Computed values

SiTe$_2$, neutral Si vacancy (V$_{\mathrm{Si}}$) in a sheet, periodic cell with 24 atoms by PBEsol+D3(BJ) -> electron affinity χ 3.83 eV
Ca$_2$GeS$_4$(001) surface (Fddd, orthorhombic), film 7.5 angstroms in thickness by r2SCAN meta-GGA -> electron affinity χ 3.72 eV
ordered Sn$_{1.5}$Ge$_{0.5}$SiN$_4$ (R3m, rhombohedral), neutral antisite Si on the N sublattice (Si$_{\mathrm{N}}$) (next to 1 Ge), periodic cell with 28 atoms by PBEsol+D3(BJ) -> theoretical E$_{LUMO}$ − E$_{HOMO}$ 0.000 eV
Sn$_{12}$LaCa$_3$ (P4/mmm, tetragonal), neutral antisite Sn on the Ca sublattice (Sn$_{\mathrm{Ca}}$) (site 2 of 2), periodic cell with 32 atoms by OFR2 -> density of states N(E) averaged over approximately E$_F$ ± 0.4 eV 0.468 states/eV per atom
GaFeU (P-62m, hexagonal) by GGA-PBEsol -> magnetic moment per atom 0.13 μB per atom
SnMgF$_6$ (R-3, rhombohedral), Si incorporated on the Sn sublattice (Si$_{\mathrm{Sn}}$), 1 out of 4 by HSE06 hybrid DFT -> substitution energy E$_{sub}$ -3.25 eV
C-type Lu$_2$Si$_2$O$_7$, Ba incorporated on the Lu sublattice (Ba$_{\mathrm{Lu}}$), 1 out of 6 by r2SCAN meta-GGA -> substitution energy E$_{sub}$ 4.79 eV
MnMo$_5$Nb$_6$ (Immm, orthorhombic), neutral antisite Mn on the Mo sublattice (Mn$_{\mathrm{Mo}}$) (site 1 of 3), relative to the pure elements, supercell of 24 atoms by r2SCAN meta-GGA -> formation enthalpy 0.50 eV
InBiSb$_2$Te$_6$ (Pm, monoclinic) by SevenNet-0+D3(BJ) (machine-learned potential) -> formation energy -0.22 eV/atom
Hf3ZrS8 (R-3m), sheet, 2 layers by HSE06+D3 -> electron affinity χ 5.07 eV
Li4TeO5 (P-1), Mg substituting for Li (site 2 of 5), 1 in 16 by r2SCAN meta-GGA -> substitution energy E$_{sub}$ 0.15 eV
CuIrHfSc(110) surface (F-43m, cubic), film 6.8 angstroms in thickness by vdW-DF3-opt2 (remark: doubtful: it includes the strain energy of another functional's geometry) -> surface energy 1.70 J/m²